Computed values

Within GGA-PBEsol, V substituting for Mo in MoN2 in P-6m2 (1 in 12) is found to have a calculated maximum bandgap in the neighbourhood of the Fermi energy of 0.892 eV and a calculated E_LUMO − E_HOMO of 0.000 eV.

Within PET-OMat-S (machine-learned potential), Fe3Pt2Ni intermetallic in P4/mmm (remark: without LO-TO splitting) is found to have a highest optical phonon frequency at Γ of 255 cm^-1.